Relaxed structures from a DFT study of a neutral Y atom on Ga's site in clean GaN(000-1)-2×2 with Ga adatoms

They can include metastable forms and reference structures, such as a clean host or a free molecule. Learned potentials proposed many of the starting structures, and made any amorphous part.

A slab (Ga62H18N63Y), relaxed in r2SCAN+rVV10 with the first 45 atoms held:
144
Lattice="11.0051 0 0 -5.5026 9.5307 0 0 0 27.5" pbc="T T F"
H 3.243 0.852 6
H 8.646 2.382 6
H -0.883 3.12 6
H -2.26 4.028 6
H 3.143 5.559 6
H 4.619 6.297 6
H 3.243 7.205 6
H -2.359 8.736 6
H -0.883 9.474 6
N 3.668 0 6.337
N -1.834 3.177 6.337
N 3.668 6.354 6.337
H 9.171 0 6.707
H 0.917 1.588 6.707
H 6.42 1.588 6.707
H 3.668 3.177 6.707
H 0.917 4.765 6.707
H 6.42 4.765 6.707
H -1.834 6.354 6.707
H -4.585 7.942 6.707
H 0.917 7.942 6.707
Ga 3.668 0 8.277
Ga 9.171 0 8.277
Ga 0.917 1.588 8.277
Ga 6.42 1.588 8.277
Ga -1.834 3.177 8.277
Ga 3.668 3.177 8.277
Ga 0.917 4.765 8.277
Ga 6.42 4.765 8.277
Ga -1.834 6.354 8.277
Ga 3.668 6.354 8.277
Ga -4.585 7.942 8.277
Ga 0.917 7.942 8.277
N 1.834 0 8.915
N 7.337 0 8.915
N -0.917 1.588 8.915
N 4.586 1.588 8.915
N 1.834 3.177 8.915
N 7.337 3.177 8.915
N -0.917 4.765 8.915
N 4.585 4.765 8.915
N -3.668 6.354 8.915
N 1.834 6.354 8.915
N -0.917 7.942 8.915
N 4.585 7.942 8.915
Ga 7.337 0.001 10.849
Ga 1.835 3.178 10.849
Ga -3.668 6.355 10.849
Ga 4.584 1.587 10.867
Ga 10.085 1.591 10.861
Ga 7.34 3.176 10.861
Ga -0.918 4.763 10.867
Ga 4.583 4.768 10.861
Ga 1.838 6.353 10.861
Ga -0.92 7.945 10.861
Ga 4.584 7.939 10.867
Ga -3.665 9.529 10.861
N 9.17 0.002 11.507
N 0.917 1.588 11.498
N 6.422 1.59 11.507
N 3.667 3.18 11.509
N 9.17 3.174 11.513
N 0.92 4.766 11.508
N 6.419 4.764 11.498
N -1.834 6.356 11.507
N 3.666 6.351 11.514
N -4.583 7.943 11.507
N 0.917 7.941 11.498
N -1.836 9.529 11.513
Ga 0.917 1.589 13.436
Ga 6.419 4.765 13.436
Ga 0.917 7.942 13.436
Ga 9.167 0.004 13.451
Ga 6.425 1.59 13.451
Ga 3.664 3.184 13.453
Ga 9.169 3.172 13.457
Ga 0.926 4.765 13.453
Ga 3.664 6.346 13.459
Ga -1.836 6.359 13.451
Ga -4.58 7.941 13.451
Ga -1.838 9.527 13.457
N 1.827 0.008 14.104
N -0.906 1.586 14.104
N 4.584 1.592 14.065
N 1.828 3.166 14.109
N 7.332 3.187 14.104
N -0.914 4.766 14.065
N 4.598 4.765 14.111
N 7.333 6.344 14.102
N 1.827 6.365 14.111
N -0.906 7.943 14.104
N 4.584 7.94 14.065
N 1.827 9.522 14.102
Ga 4.58 1.599 15.989
Ga -0.905 4.766 15.989
Ga 4.58 7.932 15.989
Ga 1.817 0.017 16.054
Ga -0.894 1.582 16.054
Ga 1.821 3.154 16.064
Ga 7.33 3.2 16.054
Ga 4.612 4.765 16.065
Ga 7.33 6.331 16.053
Ga 1.821 6.377 16.065
Ga -0.894 7.948 16.054
Ga 1.817 9.513 16.053
N 3.666 0.008 16.623
N 6.414 1.594 16.623
N -1.827 3.179 16.623
N 3.665 3.182 16.644
N 0.923 4.765 16.644
N 3.665 6.349 16.644
N -1.827 6.352 16.623
N 6.414 7.937 16.623
N 3.666 9.523 16.623
N 0.912 1.579 16.835
N 6.43 4.766 16.835
N 0.912 7.952 16.835
Ga 3.724 0.12 18.542
Ga 6.287 1.6 18.542
Ga -1.758 3.285 18.542
Ga -1.758 6.245 18.542
Ga 6.287 7.93 18.542
Ga 3.724 9.41 18.542
Ga 3.707 3.11 18.57
Ga 0.84 4.765 18.57
Ga 3.707 6.421 18.57
Ga 0.918 1.59 18.898
Ga 6.418 4.765 18.898
Ga 0.918 7.941 18.898
N 4.574 1.609 19.248
N -0.894 4.765 19.248
N 4.574 7.922 19.248
N 7.387 0.107 19.298
N 9.97 1.579 19.298
N 7.404 3.079 19.298
N -3.601 6.451 19.298
N -1.035 7.952 19.298
N -3.618 9.424 19.298
N 1.868 3.236 19.366
N 4.517 4.765 19.365
N 1.868 6.294 19.365
Ga 8.254 1.588 20.226
Ga -2.751 7.942 20.226
Y 2.751 4.765 20.651

A slab (Ga62H18N63Y), relaxed in r2SCAN+rVV10 with the first 45 atoms held:
144
Lattice="11.0051 0 0 -5.5026 9.5307 0 0 0 27.5" pbc="T T F"
H 3.243 0.852 6
H 8.646 2.382 6
H -0.883 3.12 6
H -2.26 4.028 6
H 3.143 5.559 6
H 4.619 6.297 6
H 3.243 7.205 6
H -2.359 8.736 6
H -0.883 9.474 6
N 3.668 0 6.337
N -1.834 3.177 6.337
N 3.668 6.354 6.337
H 9.171 0 6.707
H 0.917 1.588 6.707
H 6.42 1.588 6.707
H 3.668 3.177 6.707
H 0.917 4.765 6.707
H 6.42 4.765 6.707
H -1.834 6.354 6.707
H -4.585 7.942 6.707
H 0.917 7.942 6.707
Ga 3.668 0 8.277
Ga 9.171 0 8.277
Ga 0.917 1.588 8.277
Ga 6.42 1.588 8.277
Ga -1.834 3.177 8.277
Ga 3.668 3.177 8.277
Ga 0.917 4.765 8.277
Ga 6.42 4.765 8.277
Ga -1.834 6.354 8.277
Ga 3.668 6.354 8.277
Ga -4.585 7.942 8.277
Ga 0.917 7.942 8.277
N 1.834 0 8.915
N 7.337 0 8.915
N -0.917 1.588 8.915
N 4.586 1.588 8.915
N 1.834 3.177 8.915
N 7.337 3.177 8.915
N -0.917 4.765 8.915
N 4.585 4.765 8.915
N -3.668 6.354 8.915
N 1.834 6.354 8.915
N -0.917 7.942 8.915
N 4.585 7.942 8.915
Ga 7.336 0.002 10.849
Ga 1.834 3.177 10.849
Ga -3.666 6.355 10.85
Ga 1.837 0 10.861
Ga -0.919 1.591 10.861
Ga 4.585 1.586 10.867
Ga 7.339 3.175 10.862
Ga -0.919 4.763 10.867
Ga 4.582 4.769 10.862
Ga 1.839 6.353 10.862
Ga -0.92 7.943 10.862
Ga 4.584 7.94 10.867
N 9.17 0.002 11.504
N 0.917 1.588 11.501
N 6.42 1.589 11.512
N 3.668 3.18 11.504
N 9.169 3.175 11.51
N 0.919 4.767 11.504
N 6.419 4.764 11.496
N -1.834 6.355 11.512
N 3.668 6.353 11.518
N -4.583 7.943 11.504
N 0.917 7.941 11.496
N -1.835 9.528 11.51
Ga 9.168 0.007 13.448
Ga 0.917 1.588 13.443
Ga 3.664 3.183 13.448
Ga 0.925 4.765 13.448
Ga 6.42 4.765 13.433
Ga -4.578 7.943 13.448
Ga 0.917 7.942 13.433
Ga 6.42 1.589 13.461
Ga 9.167 3.17 13.453
Ga -1.834 6.354 13.46
Ga 3.668 6.353 13.465
Ga -1.838 9.524 13.453
N 1.831 0.004 14.101
N -0.912 1.588 14.101
N 4.576 1.589 14.072
N 1.832 3.172 14.1
N 7.332 3.188 14.103
N -0.912 4.757 14.072
N 4.597 4.763 14.103
N 7.329 6.344 14.101
N 1.826 6.363 14.103
N -0.905 7.943 14.103
N 4.591 7.951 14.072
N 1.83 9.52 14.101
Ga 4.556 1.589 16.001
Ga -0.902 4.74 16.001
Ga 4.6 7.968 16.001
Ga 1.822 0.02 16.053
Ga -0.894 1.588 16.053
Ga 1.822 3.157 16.053
Ga 7.324 3.201 16.053
Ga 4.612 4.764 16.053
Ga 7.322 6.331 16.052
Ga 1.82 6.376 16.053
Ga -0.89 7.943 16.053
Ga 1.822 9.507 16.052
N 6.402 1.588 16.594
N -1.826 6.339 16.594
N 3.677 6.369 16.594
N 9.163 0.01 16.658
N 3.663 3.188 16.658
N 9.164 3.167 16.658
N 0.93 4.767 16.658
N -4.573 7.941 16.658
N -1.839 9.519 16.658
N 0.917 1.589 16.796
N 6.42 4.766 16.832
N 0.917 7.942 16.832
Ga 6.23 1.588 18.49
Ga -1.74 6.19 18.49
Ga 3.763 6.517 18.49
Ga 3.739 0.034 18.598
Ga 3.739 3.143 18.598
Ga -1.84 3.256 18.598
Ga 0.852 4.81 18.599
Ga 6.355 7.898 18.598
Ga 3.662 9.452 18.598
Ga 6.42 4.765 18.91
Ga 0.917 7.942 18.91
Y 0.917 1.588 19.151
N 4.533 1.589 19.233
N -0.891 4.72 19.233
N 4.612 7.987 19.233
N 7.298 0.096 19.296
N 7.298 3.081 19.296
N 4.522 4.847 19.296
N 1.937 6.339 19.296
N -3.566 6.368 19.297
N -0.981 7.861 19.296
N 9.743 1.588 19.508
N 2.007 3.476 19.509
N -3.496 9.232 19.508
Ga 8.022 1.588 20.288
Ga 2.867 4.967 20.288
Ga -2.635 7.741 20.288

A slab (Ga62H18N63Y), relaxed in r2SCAN+rVV10 with the first 45 atoms held:
144
Lattice="11.0051 0 0 -5.5026 9.5307 0 0 0 27.5" pbc="T T F"
H 3.243 0.852 6
H 8.646 2.382 6
H -0.883 3.12 6
H -2.26 4.028 6
H 3.143 5.559 6
H 4.619 6.297 6
H 3.243 7.205 6
H -2.359 8.736 6
H -0.883 9.474 6
N 3.668 0 6.337
N -1.834 3.177 6.337
N 3.668 6.354 6.337
H 9.171 0 6.707
H 0.917 1.588 6.707
H 6.42 1.588 6.707
H 3.668 3.177 6.707
H 0.917 4.765 6.707
H 6.42 4.765 6.707
H -1.834 6.354 6.707
H -4.585 7.942 6.707
H 0.917 7.942 6.707
Ga 3.668 0 8.277
Ga 9.171 0 8.277
Ga 0.917 1.588 8.277
Ga 6.42 1.588 8.277
Ga -1.834 3.177 8.277
Ga 3.668 3.177 8.277
Ga 0.917 4.765 8.277
Ga 6.42 4.765 8.277
Ga -1.834 6.354 8.277
Ga 3.668 6.354 8.277
Ga -4.585 7.942 8.277
Ga 0.917 7.942 8.277
N 1.834 0 8.915
N 7.337 0 8.915
N -0.917 1.588 8.915
N 4.586 1.588 8.915
N 1.834 3.177 8.915
N 7.337 3.177 8.915
N -0.917 4.765 8.915
N 4.585 4.765 8.915
N -3.668 6.354 8.915
N 1.834 6.354 8.915
N -0.917 7.942 8.915
N 4.585 7.942 8.915
Ga 7.34 0 10.849
Ga -3.668 6.356 10.849
Ga 4.583 1.587 10.87
Ga 10.084 1.591 10.861
Ga 1.836 3.179 10.851
Ga 7.343 3.177 10.858
Ga -0.92 4.763 10.869
Ga 4.581 4.767 10.863
Ga 1.837 6.354 10.858
Ga -0.92 7.941 10.861
Ga 4.585 7.941 10.869
Ga -3.667 9.527 10.858
N 9.172 0.003 11.512
N 0.915 1.586 11.492
N 6.427 1.59 11.499
N 3.667 3.181 11.511
N 9.17 3.174 11.52
N 0.918 4.77 11.506
N 6.421 4.764 11.492
N -1.836 6.355 11.512
N 3.664 6.354 11.511
N -4.583 7.942 11.514
N 0.917 7.941 11.499
N -1.839 9.524 11.505
Ga 0.913 1.588 13.427
Ga 6.436 1.587 13.44
Ga 0.919 4.772 13.45
Ga 6.422 4.768 13.427
Ga 0.92 7.937 13.438
Ga -1.841 9.515 13.445
Ga 9.173 0.006 13.459
Ga 3.664 3.184 13.465
Ga 9.167 3.173 13.467
Ga -1.84 6.355 13.459
Ga 3.661 6.355 13.455
Ga -4.58 7.943 13.462
N 4.595 1.572 14.02
N 1.827 0.016 14.114
N -0.902 1.59 14.115
N 1.811 3.169 14.084
N 7.326 3.191 14.114
N -0.916 4.766 14.074
N 4.604 4.781 14.086
N 7.328 6.342 14.114
N 1.828 6.363 14.128
N -0.904 7.938 14.103
N 4.585 7.942 14.074
N 1.831 9.517 14.101
Ga 4.597 1.568 15.932
Ga 1.814 3.161 16.033
Ga -0.913 4.763 16
Ga 4.609 4.775 16.034
Ga 4.586 7.938 16
Ga 1.819 0.034 16.072
Ga -0.883 1.596 16.071
Ga 7.314 3.206 16.072
Ga 7.313 6.328 16.07
Ga 1.823 6.372 16.092
Ga -0.888 7.931 16.051
Ga 1.829 9.5 16.05
N 3.679 3.158 16.464
N 9.178 0.004 16.62
N 6.421 1.581 16.617
N 9.164 3.178 16.631
N -1.841 6.35 16.62
N -4.583 7.948 16.631
N -1.828 9.526 16.617
N 0.917 4.761 16.669
N 3.672 6.352 16.668
N 0.928 1.606 16.893
N 6.399 4.764 16.893
N 0.913 7.949 16.864
Ga 3.773 0.009 18.534
Ga 6.359 1.502 18.534
Ga -1.806 6.24 18.539
Ga 3.752 9.449 18.539
Ga -1.802 3.284 18.553
Ga 0.747 4.785 18.606
Ga 3.736 6.511 18.606
Ga 6.311 7.967 18.553
Y 3.754 3.026 18.651
Ga 0.879 1.613 19.034
Ga 6.416 4.81 19.033
Ga 0.905 7.963 18.965
N 7.461 0.071 19.321
N 9.949 1.606 19.329
N 7.366 3.066 19.323
N -0.978 4.769 19.254
N 1.868 6.295 19.326
N -3.615 6.483 19.329
N -1.041 7.87 19.321
N 4.612 7.996 19.254
N -3.587 9.45 19.323
N 4.738 1.323 19.368
N 1.733 3.359 19.547
N 4.477 4.943 19.546
Ga 8.244 1.585 20.279
Ga -2.744 7.948 20.279
Ga 2.679 4.889 20.358

A slab (Ga62H18N63Y), relaxed in r2SCAN+rVV10 with the first 45 atoms held:
144
Lattice="11.0051 0 0 -5.5026 9.5307 0 0 0 27.5" pbc="T T F"
H 3.243 0.852 6
H 8.646 2.382 6
H -0.883 3.12 6
H -2.26 4.028 6
H 3.143 5.559 6
H 4.619 6.297 6
H 3.243 7.205 6
H -2.359 8.736 6
H -0.883 9.474 6
N 3.668 0 6.337
N -1.834 3.177 6.337
N 3.668 6.354 6.337
H 9.171 0 6.707
H 0.917 1.588 6.707
H 6.42 1.588 6.707
H 3.668 3.177 6.707
H 0.917 4.765 6.707
H 6.42 4.765 6.707
H -1.834 6.354 6.707
H -4.585 7.942 6.707
H 0.917 7.942 6.707
Ga 3.668 0 8.277
Ga 9.171 0 8.277
Ga 0.917 1.588 8.277
Ga 6.42 1.588 8.277
Ga -1.834 3.177 8.277
Ga 3.668 3.177 8.277
Ga 0.917 4.765 8.277
Ga 6.42 4.765 8.277
Ga -1.834 6.354 8.277
Ga 3.668 6.354 8.277
Ga -4.585 7.942 8.277
Ga 0.917 7.942 8.277
N 1.834 0 8.915
N 7.337 0 8.915
N -0.917 1.588 8.915
N 4.586 1.588 8.915
N 1.834 3.177 8.915
N 7.337 3.177 8.915
N -0.917 4.765 8.915
N 4.585 4.765 8.915
N -3.668 6.354 8.915
N 1.834 6.354 8.915
N -0.917 7.942 8.915
N 4.585 7.942 8.915
Ga 7.338 0.001 10.852
Ga 4.589 1.582 10.865
Ga 10.079 1.588 10.857
Ga 1.836 3.179 10.857
Ga 7.342 3.175 10.863
Ga -0.925 4.764 10.865
Ga 4.588 4.771 10.857
Ga -3.668 6.356 10.852
Ga 1.838 6.359 10.857
Ga -0.922 7.946 10.864
Ga 4.583 7.939 10.872
Ga -3.665 9.523 10.857
N 9.169 0.001 11.517
N 0.909 1.575 11.475
N 6.425 1.589 11.512
N 3.684 3.18 11.483
N 9.171 3.172 11.524
N 0.912 4.78 11.483
N 6.423 4.764 11.501
N 3.666 6.35 11.52
N -1.837 6.359 11.512
N -4.584 7.941 11.516
N 0.914 7.944 11.501
N -1.839 9.528 11.524
Ga 0.91 1.577 13.405
Ga 3.684 3.185 13.422
Ga 0.917 4.783 13.422
Ga 6.425 4.763 13.439
Ga 0.912 7.946 13.439
Ga 9.167 0 13.464
Ga 6.431 1.588 13.458
Ga 9.17 3.167 13.474
Ga 3.663 6.345 13.469
Ga -1.84 6.363 13.458
Ga -4.584 7.939 13.464
Ga -1.843 9.525 13.474
N 1.833 3.175 13.949
N 1.82 0.012 14.135
N -0.9 1.582 14.135
N 4.589 1.587 14.071
N 7.333 3.185 14.126
N -0.92 4.768 14.071
N 4.606 4.766 14.118
N 7.33 6.341 14.112
N 1.824 6.371 14.118
N -0.908 7.943 14.126
N 4.583 7.939 14.081
N 1.827 9.519 14.112
Ga 4.643 1.563 15.999
Ga -0.968 4.803 15.999
Ga 4.572 7.919 16.011
Ga 10.06 1.524 16.102
Ga 7.332 3.191 16.087
Ga 4.671 4.775 16.08
Ga 7.316 6.315 16.068
Ga 1.8 6.433 16.08
Ga -0.902 7.945 16.087
Ga -3.711 9.474 16.102
Ga 1.811 9.494 16.068
Y 1.793 3.105 16.156
N 6.456 1.569 16.648
N 3.654 6.33 16.645
N -1.869 6.376 16.648
N 3.652 0.011 16.652
N -1.817 3.169 16.652
N 3.889 3.166 16.705
N 0.797 4.951 16.705
N 6.395 7.88 16.654
N 3.627 9.479 16.654
N 6.461 4.764 16.886
N 0.895 7.977 16.886
N 0.774 1.34 17.018
Ga 3.716 0.088 18.586
Ga 6.299 1.559 18.564
Ga 3.804 3.05 18.605
Ga -1.782 3.262 18.586
Ga 0.739 4.82 18.605
Ga -1.8 6.234 18.564
Ga 3.721 6.446 18.571
Ga 6.293 7.923 18.58
Ga 3.715 9.411 18.58
Ga 0.875 1.516 19.019
Ga 6.427 4.754 18.98
Ga 0.903 7.943 18.98
N 1.882 3.26 19.236
N 7.387 0.084 19.349
N 4.601 1.543 19.304
N 7.38 3.054 19.333
N -0.965 4.756 19.304
N -3.621 6.44 19.349
N -1.045 7.918 19.333
N 4.577 7.928 19.261
N 9.935 1.57 19.383
N 4.469 4.759 19.361
N 1.887 6.25 19.361
N -3.608 9.39 19.383
Ga 2.735 4.737 20.25
Ga 8.22 1.573 20.297
Ga -2.747 7.905 20.298

A slab (Ga62H18N63Y), relaxed in r2SCAN+rVV10 with the first 45 atoms held:
144
Lattice="11.0051 0 0 -5.5026 9.5307 0 0 0 27.5" pbc="T T F"
H 3.243 0.852 6
H 8.646 2.382 6
H -0.883 3.12 6
H -2.26 4.028 6
H 3.143 5.559 6
H 4.619 6.297 6
H 3.243 7.205 6
H -2.359 8.736 6
H -0.883 9.474 6
N 3.668 0 6.337
N -1.834 3.177 6.337
N 3.668 6.354 6.337
H 9.171 0 6.707
H 0.917 1.588 6.707
H 6.42 1.588 6.707
H 3.668 3.177 6.707
H 0.917 4.765 6.707
H 6.42 4.765 6.707
H -1.834 6.354 6.707
H -4.585 7.942 6.707
H 0.917 7.942 6.707
Ga 3.668 0 8.277
Ga 9.171 0 8.277
Ga 0.917 1.588 8.277
Ga 6.42 1.588 8.277
Ga -1.834 3.177 8.277
Ga 3.668 3.177 8.277
Ga 0.917 4.765 8.277
Ga 6.42 4.765 8.277
Ga -1.834 6.354 8.277
Ga 3.668 6.354 8.277
Ga -4.585 7.942 8.277
Ga 0.917 7.942 8.277
N 1.834 0 8.915
N 7.337 0 8.915
N -0.917 1.588 8.915
N 4.586 1.588 8.915
N 1.834 3.177 8.915
N 7.337 3.177 8.915
N -0.917 4.765 8.915
N 4.585 4.765 8.915
N -3.668 6.354 8.915
N 1.834 6.354 8.915
N -0.917 7.942 8.915
N 4.585 7.942 8.915
Ga 7.341 -0.001 10.846
Ga 1.831 3.18 10.846
Ga -3.669 6.354 10.849
Ga -0.918 1.591 10.861
Ga 4.584 1.586 10.88
Ga 7.344 3.178 10.858
Ga -0.918 4.763 10.869
Ga 4.583 4.772 10.858
Ga 1.837 6.354 10.861
Ga -0.92 7.94 10.858
Ga 4.584 7.94 10.869
Ga -3.669 9.527 10.858
N 9.174 0.004 11.511
N 0.917 1.588 11.503
N 6.437 1.59 11.492
N -1.832 3.174 11.517
N 3.661 3.192 11.492
N 0.919 4.769 11.511
N 6.419 4.764 11.503
N -1.837 6.354 11.511
N 3.665 6.354 11.517
N -4.584 7.94 11.511
N 0.916 7.942 11.503
N -1.843 9.516 11.498
Ga 0.916 1.589 13.443
Ga 6.436 1.589 13.435
Ga 3.66 3.191 13.435
Ga 6.42 4.766 13.443
Ga 0.917 7.942 13.443
Ga -1.842 9.517 13.44
Ga 9.174 0.007 13.455
Ga 9.173 3.17 13.461
Ga 0.922 4.771 13.455
Ga -1.842 6.355 13.455
Ga 3.661 6.352 13.461
Ga -4.58 7.937 13.455
N 4.586 1.589 13.941
N 1.821 0.007 14.117
N -0.903 1.588 14.126
N 1.821 3.17 14.116
N 7.337 3.192 14.117
N -0.917 4.766 14.067
N 4.598 4.773 14.117
N 7.33 6.342 14.124
N 1.827 6.366 14.126
N -0.904 7.934 14.117
N 4.586 7.943 14.067
N 1.835 9.516 14.116
Ga -0.917 4.766 15.991
Ga 4.586 7.943 15.991
Ga -0.88 1.588 16.086
Ga 1.763 3.205 16.072
Ga 7.396 3.224 16.073
Ga 4.597 4.841 16.073
Ga 7.318 6.322 16.085
Ga 1.815 6.386 16.086
Ga -0.906 7.867 16.073
Ga -3.739 9.503 16.073
Ga 1.894 9.484 16.072
Y 4.586 1.589 16.153
N 6.697 1.588 16.708
N -1.779 3.191 16.656
N 3.53 3.417 16.707
N 0.878 4.806 16.657
N -1.85 6.299 16.657
N 3.653 6.409 16.656
N 6.38 7.902 16.657
N -1.972 9.291 16.707
N 3.723 9.517 16.657
N 0.936 1.589 16.885
N 6.411 4.75 16.885
N 0.908 7.958 16.885
Ga 3.679 0.018 18.581
Ga 6.4 1.588 18.581
Ga 3.679 3.159 18.581
Ga -1.762 3.284 18.579
Ga 0.788 4.774 18.579
Ga -1.778 6.238 18.579
Ga 3.725 6.47 18.579
Ga 6.291 7.933 18.579
Ga 3.74 9.423 18.579
N 4.586 1.589 18.915
Ga 0.924 1.589 18.988
Ga 6.416 4.76 18.988
Ga 0.914 7.948 18.988
N 9.98 1.589 19.34
N -0.917 4.765 19.29
N 1.888 6.26 19.34
N -3.614 6.447 19.341
N 4.586 7.942 19.29
N 7.415 0.098 19.39
N 7.415 3.079 19.39
N 1.88 3.294 19.39
N 4.462 4.784 19.39
N -1.041 7.924 19.39
N -3.622 9.414 19.39
Ga 8.298 1.588 20.322
Ga 2.729 4.804 20.322
Ga -2.773 7.904 20.322

A slab (Ga62H18N63Y), relaxed in r2SCAN+rVV10 with the first 45 atoms held:
144
Lattice="11.0051 0 0 -5.5026 9.5307 0 0 0 27.5" pbc="T T F"
H 3.243 0.852 6
H 8.646 2.382 6
H -0.883 3.12 6
H -2.26 4.028 6
H 3.143 5.559 6
H 4.619 6.297 6
H 3.243 7.205 6
H -2.359 8.736 6
H -0.883 9.474 6
N 3.668 0 6.337
N -1.834 3.177 6.337
N 3.668 6.354 6.337
H 9.171 0 6.707
H 0.917 1.588 6.707
H 6.42 1.588 6.707
H 3.668 3.177 6.707
H 0.917 4.765 6.707
H 6.42 4.765 6.707
H -1.834 6.354 6.707
H -4.585 7.942 6.707
H 0.917 7.942 6.707
Ga 3.668 0 8.277
Ga 9.171 0 8.277
Ga 0.917 1.588 8.277
Ga 6.42 1.588 8.277
Ga -1.834 3.177 8.277
Ga 3.668 3.177 8.277
Ga 0.917 4.765 8.277
Ga 6.42 4.765 8.277
Ga -1.834 6.354 8.277
Ga 3.668 6.354 8.277
Ga -4.585 7.942 8.277
Ga 0.917 7.942 8.277
N 1.834 0 8.915
N 7.337 0 8.915
N -0.917 1.588 8.915
N 4.586 1.588 8.915
N 1.834 3.177 8.915
N 7.337 3.177 8.915
N -0.917 4.765 8.915
N 4.585 4.765 8.915
N -3.668 6.354 8.915
N 1.834 6.354 8.915
N -0.917 7.942 8.915
N 4.585 7.942 8.915
Ga 10.065 1.59 10.841
Ga 1.844 3.194 10.83
Ga -3.656 9.511 10.841
Ga 7.333 0.002 10.853
Ga 4.582 1.586 10.879
Ga 7.336 3.174 10.866
Ga -0.918 4.761 10.879
Ga 4.583 4.771 10.866
Ga -3.665 6.351 10.853
Ga 1.84 6.355 10.866
Ga -0.919 7.94 10.866
Ga 4.585 7.941 10.879
N 0.915 1.585 11.33
N 9.164 0.001 11.528
N 6.42 1.589 11.525
N 3.671 3.183 11.529
N 9.164 3.175 11.534
N 0.921 4.77 11.529
N 6.419 4.764 11.505
N -1.834 6.355 11.525
N 3.667 6.352 11.531
N -4.581 7.937 11.528
N 0.916 7.941 11.505
N -1.833 9.523 11.534
Ga 6.42 4.765 13.447
Ga 0.917 7.942 13.447
Y 0.917 1.589 13.501
Ga 6.413 1.588 13.479
Ga 3.712 3.23 13.486
Ga 9.103 3.188 13.49
Ga 0.941 4.83 13.486
Ga -1.831 6.348 13.479
Ga 3.671 6.359 13.484
Ga 6.444 7.878 13.485
Ga -1.791 9.477 13.49
Ga 3.6 9.52 13.485
N 4.57 1.589 14.09
N 7.282 3.196 14.142
N -0.909 4.752 14.09
N 4.629 4.802 14.142
N 7.347 6.298 14.14
N 1.844 6.41 14.142
N -0.873 7.905 14.142
N 4.593 7.956 14.09
N 1.78 9.511 14.14
N 9.869 1.588 14.216
N 1.944 3.368 14.215
N -3.56 9.341 14.216
Ga 4.585 1.589 16.022
Ga -0.917 4.766 16.022
Ga 4.586 7.942 16.022
Ga 10.055 1.588 16.136
Ga 1.851 3.206 16.135
Ga 7.313 3.204 16.099
Ga 4.621 4.772 16.099
Ga 7.325 6.32 16.098
Ga 1.822 6.388 16.099
Ga -0.882 7.935 16.099
Ga -3.652 9.502 16.136
Ga 1.811 9.504 16.098
N 6.418 1.588 16.663
N 3.695 3.179 16.684
N 9.156 3.199 16.683
N 0.905 4.79 16.684
N -1.834 6.353 16.663
N 3.669 6.355 16.663
N 6.408 7.918 16.684
N -1.807 9.529 16.683
N 3.653 9.508 16.684
N 0.917 1.589 16.845
N 6.42 4.766 16.908
N 0.917 7.942 16.908
Ga 3.744 0.106 18.6
Ga 6.301 1.588 18.586
Ga 3.744 3.07 18.6
Ga -1.78 3.295 18.6
Ga 0.787 4.777 18.6
Ga -1.775 6.251 18.586
Ga 3.727 6.456 18.586
Ga 6.29 7.93 18.6
Ga 3.723 9.412 18.6
Ga 0.917 1.589 18.976
Ga 6.42 4.765 18.994
Ga 0.917 7.942 18.994
N 4.595 1.588 19.298
N 9.968 1.588 19.34
N 1.894 3.281 19.34
N -0.922 4.774 19.298
N 4.58 7.934 19.298
N -3.608 9.427 19.34
N 7.395 0.103 19.361
N 7.395 3.073 19.36
N 4.467 4.767 19.36
N 1.895 6.252 19.36
N -3.608 6.456 19.36
N -1.036 7.941 19.36
Ga 8.255 1.588 20.296
Ga 2.751 4.765 20.296
Ga -2.752 7.943 20.297
